Computed values

Crystal, Symmetry, Theory, Volume [A^3/atom]
BaCu(PO4)Cl, No. 19, r²SCAN+U, 15.6
BaBiBO4, P21/m, r2SCAN, 14.9
Zr4GeAs, No. 124, r2SCAN, 19.9
Na4Ce3PaTe8, No. 166, r²SCAN+rVV10, 33.3
KScUSe5, Cmcm, r²SCAN+rVV10, 26.5
Ta3NbAu, No. 2, r2SCAN, 17.8
C15H13ClN2O2, No. 9, r²SCAN+rVV10, 9.8
La3Rh2Ir7, No. 166, r2SCAN, 18.4
Ba2Pd6ZnGa, No. 12, r2SCAN, 21.6
PtSn5, No. 140, r2SCAN, 25.6
Fr2AgBiCl6, No. 225, r²SCAN+rVV10, 31.2
Nb4SiC2S, No. 187, r2SCAN, 13.8
Sc12Ni6Pt, No. 204, r2SCAN, 18.5
Tl2IrI2Br4, No. 12, r²SCAN+rVV10, 31.2
BaFe2Si2O7, No. 14, r²SCAN+U, 13.5
Cs2Sr3Cl8, No. 12, r²SCAN+rVV10, 38.8
SrAl2Te2Se2, No. 66, r²SCAN+rVV10, 30.1
TiFeNiZn, No. 216, r2SCAN, 12.5
Cu2GaF6, Pnnm, r2SCAN, 12.6
VFe2Pd8, No. 12, r2SCAN, 14.5
La4AsNSe2, No. 10, r²SCAN+rVV10, 26.0
Sc5Mg2Rh2Au, No. 127, r2SCAN, 20.9
Rb2PuBr4, C2/m, r²SCAN+rVV10, 35.5
Hf6SiBi2, No. 189, r2SCAN, 21.6